## a-HfO₂ surface, F surface density 6.7 nm⁻², ligand transfer F* + SnCl4 → Cl* + SnFCl3, which hands Cl to a top Hf atom (originally bonded to 5 F and 1 O), 1.19 nm² supercell
transition-state theory on RPBE//r2SCAN+rVV10 results
remark: r2SCAN+rVV10 missed its lab check on barriers; a higher saddle may lie on the way; a lower path may exist; one patch of a glass that a learned potential made; the barrier may be largely the molecule's release from another site; the products lie above the transition state; the surface is metastable, as it has a lower form
log10 of the rate of crossing the barrier in s⁻¹ (from the gas at 1 Torr, per free site, 150 °C): -14.9
log10 of the rate of crossing the barrier in s⁻¹ (from the gas at 1 Torr, per free site, 250 °C): -12.1
log10 of the rate of crossing the barrier in s⁻¹ (from the gas at 1 Torr, per free site, 350 °C): -10.2

## solid Ti(C11H19O4)2(NMe2)2 (C11H19O4 has SMILES CC(C)(C)OC(=O)C=C([O-])OC(C)(C)C), molecular crystal in the P1̄ structure, primitive cell of 4 formula units
PBE0-D4//rev-vdW-DF2 results
remark: the same calculation in rev-vdW-DF2 missed its lab check on differences between like compounds
static sublimation energy (no vibrations): 117.8 kJ/mol
sublimation enthalpy at 298 K (estimated as the static energy minus 2RT): 112.8 kJ/mol
D4 dispersion part of the static sublimation energy: 140.1 kJ/mol

## ZnF₂(110) surface, ligand transfer F* + SiHCl(CH3)2 → Cl* + SiHF(CH3)2, which hands Cl to a top Zn atom (originally bonded to 5 F), 1.65 nm² supercell
r2SCAN+rVV10 results
zero-point correction to the activation barrier (from the adsorbed state): -0.01 eV
zero-point correction to the transition-state energy (relative to the separated reactants): 0.02 eV
zero-point correction to the adsorption energy before reaction: 0.03 eV
zero-point correction to the reaction energy (from the separated reactants to the separated products): 0.00 eV

## the reaction SiBr3I* → SiBr3* + I* on Si-terminated NbSi2(10-12)
RPBE//rev-vdW-DF2 results
remark: the reactant is unbound in this method, so this means little
activation barrier from the adsorbed reactant: 0.19 eV

## monoclinic ZrO2 (space group P21/c), interstitial C, charge +2, atom: O with 1 C at 1.31 Å and 3 Zr at 2.27 to 2.50 Å, 1.3 Å from the defect
r2SCAN results
Bader charge of O (ground state): -1.31 e
change in the Bader charge of O (from the perfect crystal): -0.01 e

## oxidative addition RhH(CO)₃(g) + SiH₂Cl₂(g) → RhH(SiH₂Cl)Cl(CO)₃(g)
ωB97M-V//ωB97X-D3(BJ) results
Eckart tunneling factor at the highest transition state (100 °C): 1
Eckart tunneling factor at the highest transition state (200 °C): 1
Eckart tunneling factor at the highest transition state (300 °C): 1
Eckart tunneling factor at the highest transition state (400 °C): 1

## a 2-atom Sb cluster on α-cristobalite SiO2(101) with 4.9 single silanols per nm², lowest flat-lying form
r2SCAN+rVV10 results
shortest Sb-Sb distance within the cluster: 2.49 Å
shortest distance to a surface H atom: 3.02 Å
net Bader charge on the cluster: 0.09 e
net Hirshfeld spin moment on the cluster: 0.0 μB
adhesion energy against the free cluster frozen in this shape (positive if bound): 0.39 eV

## antiparallel bilayer of MoSe2 in AbA CbC stacking, stacking listed bottom to top, anions in uppercase
r2SCAN+rVV10 results
remark: not checked against measurements
valence band maximum relative to the vacuum above (at Γ): -5.420 eV
share of the valence band maximum on layer 1 from the bottom: 50 %
share of the valence band maximum on layer 2 from the bottom: 50 %
conduction band minimum relative to the vacuum above (at K): -4.010 eV
share of the conduction band minimum on layer 1 from the bottom: 50 %
share of the conduction band minimum on layer 2 from the bottom: 50 %

## surface reaction Ru(cyclo[C(CH₂CH₃)CCHCHCH])_ads → Ru_ads + cyclo[C(CH₂CH₃)CCHCHCH]_ads on Ru(101̄5)
harmonic transition-state theory on rev-vdW-DF2 results
remark: this method missed its lab check on barriers; no saddle, and the path may rise further
log10 of the forward rate constant in s⁻¹ (200 °C): 5.2
log10 of the forward rate constant in s⁻¹ (300 °C): 6.6
log10 of the forward rate constant in s⁻¹ (400 °C): 7.6
log10 of the backward rate constant in s⁻¹ (300 °C, per site at unit coverages): 6.4

## surface step MoCl₅* + SiCl₃* → MoCl₄* + SiCl₄* on the silicon-terminated (110) face of Mo₃Si
harmonic transition-state theory on optB88-vdW//rev-vdW-DF2 results
remark: the same calculation in rev-vdW-DF2 missed its lab check on barriers
log10 of the forward rate constant in s⁻¹ (200 °C, per site at unit coverages): 5.9
log10 of the forward rate constant in s⁻¹ (300 °C, per site at unit coverages): 7.1
log10 of the forward rate constant in s⁻¹ (400 °C, per site at unit coverages): 7.9

## LiGe (space group I4₁/amd, no. 141), r2SCAN lattice parameters and atomic positions
r2SCAN with spin–orbit coupling results
product ρλ of resistivity and mean free path (constant mean free path, along a): 17.3 ×10⁻¹⁶ Ω m²
product ρλ of resistivity and mean free path (constant mean free path, along c): 21.5 ×10⁻¹⁶ Ω m²
product ρλ of resistivity and mean free path (constant mean free path, from the conductivity's mean over directions): 18.5 ×10⁻¹⁶ Ω m²

## the gas-phase dissociative electron attachment e⁻ + W(NtBu)2(NMe2) → W(NtBu)(NMe2)⁻ + NtBu
B2GP-PLYP-D3(BJ)//ωB97X-D3(BJ) results
remark: not checked against measurements; a ground state's spin is unsure
thermochemical threshold energy at 0 K: 5.12 eV